Computed values

Q: What does HISS give for C on Si's site near the interface of nitrided SiO2 on the polar faces of 4H-SiC (interface 2: nitrided SiO2/4H-SiC(000-1), C face, depth into amorphous SiO2: 1.9 Å, site coordination: 4 O) (remark: one site in one model; the same calculation in HSE06 missed its lab check)?
A: The thermodynamic transition level ε(+2/+1) relative to the 4H-SiC valence band maximum is 0.35 eV and the thermodynamic transition level ε(+1/0) relative to the 4H-SiC valence band maximum is 1.01 eV.